r²SCAN predicts that Cd substituting for Ag (next to 6 Ag and 6 Co) in Co5Ag2Cu in P3m1 (12.5% Cd) has an average DOS within approximately ±0.4 eV of the Fermi level of 0.649 states/eV per atom, a spin polarization near the Fermi level of -57.12 %, a cell spin magnetic moment of 36.41 Bohr magnetons and a maximum local spin moment of 2.058 Bohr magnetons.
GGA-PBEsol predicts that Mn2Fe5Al in I4/mmm has a speed of sound (shear waves, polycrystal) of 3.259 km/s and a Debye characteristic temperature from elastic data of 491.3 K.